DFT results

OH-terminated amorphous SiO2 (4.1 OH nm⁻²), reaction [CH3O3S]* + Hf(NMe2)4 → NMe2* + [CH3O3S]Hf(NMe2)3 (Hf(NMe2)4 = tetrakis(dimethylamido)hafnium) at a full inhibitor layer of methanesulfonic acid (bound by MeSO3H + OH* → CH3SO3* + H2O; 3.4 per nm²), less one molecule per cell,, surface cell area 1.45 nm² by r²SCAN+rVV10 (remark: an unconfirmed saddle; one patch of a glass that a learned potential made; the slab has a lower form) → QTAIM charge of the reacting Si atom at the transition state 3.34 e, QTAIM charge of the reacting O atom at the transition state -1.54 e, QTAIM charge of the reacting Hf atom at the transition state 2.44 e, QTAIM charge of the reacting N atom at the transition state -1.23 e
a-Si3N4 surface bearing 4.3 NH2 groups and 4.3 NH groups per nm², reaction [C2H2N3]* + HfCl4 → Cl* + [C2H2N3]HfCl3 at a full inhibitor layer of 1,2,4-triazole (bound by triazole + NH2* → C2H2N3* + NH3; 3.4 per nm²), surface cell area 1.16 nm² by r²SCAN+rVV10 (remark: one patch of a glass that a learned potential made; the slab has a lower form) → QTAIM charge of the reacting Si atom at the transition state 3.04 e, QTAIM charge of the reacting N atom at the transition state -0.95 e, QTAIM charge of the reacting Hf atom at the transition state 2.47 e, QTAIM charge of the reacting Cl atom at the transition state -0.71 e